DFT results

As₂P₃SeY₆ (C2/m)
functional: r2SCAN
width of the hyperbolic region: 0.00 eV
average imaginary part of the interband relative permittivity (800–2500 nm): 0.55

Cd₂Cl₉Cs₃Pu (P3̄m1)
functional: r2SCAN+U
ΔH_f: -2.0 eV/atom